Computed values

Crystal; System; Functional; Remark; s-projected atomic spin population (PAW sphere) [electrons]; α minus β p-electron population in the atom's PAW sphere [electrons]; d-orbital spin population in the atom's PAW sphere [electrons]
amorphous In-Ga-Zn oxide (In:Ga:Zn = 1:3:6); "Ga atom (neighbours O at 1.81, 1.83, 1.86 and 1.94 Å; nearest metal Zn at 3.17 Å; 5.26 Å from the defect) at an O vacancy holding one H (charge 0; as H on metal; the missing O was bonded to 1 Ga and 3 Zn; nearest metals Zn at 1.8 Å, Zn at 2.0 Å, Ga at 2.2 Å, Zn at 2.5 Å and Zn at 3.2 Å)"; r2SCAN; "a learned potential made the glass; this form is never the stable one in HSE06"; 0.008; 0.010; 0.002